Calculated properties

## Ba2TiVO6 in I4/mmm, (110) surface, ending in Ba2O2 over TiVO4, from the bulk band edges
r2SCAN+U results
electron affinity: 1.45 eV

## Ti2Ru3As2(10-11) surface in R3m, a half layer of As termination above Ru, Ti, Ru, As and Ru, from the bulk band edges
r2SCAN results
electron affinity: 3.52 eV

## AgInAl4Se8 in C2, (001) surface, ending in AgAlSe2 over AlSe, from the bulk band edges
r2SCAN+rVV10 results
electron affinity: 5.52 eV

## thiospinel MnSc2S4(111) surface, a half layer of Sc termination above Mn and 3 S, from the bulk band edges
r2SCAN results
electron affinity: 3.59 eV